## MgScZr2 [#25]
DFT (PBEsol) results
intrinsic resistivity at 300 K: 74.8 μΩ-cm

## CaZnIn5 [P4/mmm]
r2SCAN meta-GGA results
intrinsic resistivity at 300 K: 14.5 μΩ-cm

## Nb2TiMo3 [#35]
DFT (PBEsol) results
intrinsic resistivity at 300 K: 21.7 μΩ-cm

## BaCuSiGe2 [#107]
DFT (PBEsol) results
intrinsic resistivity at 300 K: 11.9 μΩ-cm

## ZrVMo [#156]
DFT (PBEsol) results
intrinsic resistivity at 300 K: 39.1 μΩ-cm

## ordered Zr0.5Ti0.25Hf0.25N [#156]
DFT (PBEsol) results
intrinsic resistivity at 300 K: 18.1 μΩ-cm

## VWN [#157]
r2SCAN meta-GGA results
intrinsic resistivity at 300 K: 60.7 μΩ-cm

## HfTaNbC3 [#156], (11-20) in-plane biaxial strain of -1.2%
r2SCAN meta-GGA results
intrinsic resistivity at 300 K: 22.8 μΩ-cm

## Zr4AlC2As [#187], at the lattice parameters of Zr4SnC2As
DFT (PBEsol) results
intrinsic resistivity at 300 K: 36.5 μΩ-cm

## TiPd2 [Immm]
DFT (PBEsol) results
intrinsic resistivity at 300 K: 14.5 μΩ-cm

## BaSi2 (barium disilicide) [#194]
r2SCAN meta-GGA results
intrinsic resistivity at 300 K: 30.2 μΩ-cm

## Y3InN [#221]
DFT (PBEsol) results
intrinsic resistivity at 300 K: 22.7 μΩ-cm

## Pt2CuZn [#65]
r2SCAN meta-GGA results
intrinsic resistivity at 300 K: 4.1 μΩ-cm

## Mo2B3 [#44]
DFT (PBEsol) results
intrinsic resistivity at 300 K: 16.9 μΩ-cm

## TaMoRu3Rh3 [#187]
r2SCAN meta-GGA results
intrinsic resistivity at 300 K: 18.5 μΩ-cm

## W2Al [#140]
r2SCAN meta-GGA results
intrinsic resistivity at 300 K: 48.8 μΩ-cm